Simulation summary

2H-NbS₂ by r2SCAN+rVV10 => ΔHf -1.22 eV/atom [measured: NbS2 (phase not stated): formation enthalpy = -356 kJ/mol (298.15 K)]
Ti5N4 (P-3m1) by r²SCAN => ΔHf -1.79 eV/atom
Au₂Bi₃Sb (No. 148) by r2SCAN+rVV10 => ΔHf -0.01 eV/atom
Zn₂NiTa₂O₈ (No. 15) by r2SCAN+U => ΔHf -2.45 eV/atom
BiZn24Ga23O24N24 (Cm) by r²SCAN => ΔHf -1.05 eV/atom
Hf₂₀Ir₁₁ (No. 38), without spin polarization by r²SCAN => ΔHf -0.76 eV/atom
SnICl (No. 62) by r2SCAN+rVV10 => ΔHf -0.89 eV/atom
ScPdIn2 (I4/mmm) by r²SCAN => ΔHf -0.62 eV/atom
Y₇CuIn₈Te₁₆ (No. 8) by HSEsol => ΔHf -1.00 eV/atom
KCaAsTe₃ (No. 14) by r2SCAN+rVV10 => ΔHf -0.93 eV/atom
TmP (Fm-3m) by r²SCAN => ΔHf -1.87 eV/atom
CuNi₃O₆ (No. 2) by r²SCAN => ΔHf -0.95 eV/atom
Pb₁₅HgO₁₆ (No. 8) by HSE06+D3 => ΔHf -0.97 eV/atom
LiLa₂CuW₄O₁₆ (No. 1) by HSE => ΔHf -2.44 eV/atom
Au₂Ga₂Sb (No. 164) by r²SCAN => ΔHf 0.01 eV/atom
SrZn₂O₃ (No. 36) by HSE => ΔHf -1.94 eV/atom
Mn₂Ru₇ (No. 164) by r²SCAN => ΔHf 0.17 eV/atom
HfZr₂N₄ (No. 36) by r²SCAN => ΔHf -1.81 eV/atom
HgCd₄S₅ (No. 160) by HSE06+D3 => ΔHf -0.64 eV/atom
Sc₂MgSi₂ (No. 127) by r²SCAN => ΔHf -0.71 eV/atom
PbFCl-type PrOCl by r2SCAN+rVV10 => ΔHf -3.44 eV/atom [measured: formation enthalpy = -242 kcal/mol (298 K)]
V₆₄NiAl₃₁C₃₂ (No. 187) by GGA-PBEsol => ΔHf -0.57 eV/atom
La₃Sn₄ (No. 63) by GGA-PBEsol => ΔHf -0.79 eV/atom
Gd₂HgO₄ (No. 12) by r2SCAN+rVV10 => ΔHf -2.87 eV/atom
LiEuCu₂Ge₂ (No. 164) by r²SCAN => ΔHf -0.43 eV/atom
FeCoGe₄ (No. 129) by r²SCAN => ΔHf 0.30 eV/atom
Zr₃As (No. 86) by r²SCAN => ΔHf -0.83 eV/atom
Sc₆Ru₅ (No. 71) by r²SCAN => ΔHf -0.50 eV/atom
Ba₃Y₄O₉ (No. 146) by HSE => ΔHf -3.29 eV/atom
ErMgPd (No. 189) by r²SCAN => ΔHf -0.71 eV/atom
CaCeReH6 (F-43m) by HSE => ΔHf -0.64 eV/atom
Ca₈La₈Co₇PdNb₈O₄₈ (No. 1) by r2SCAN+U => ΔHf -3.01 eV/atom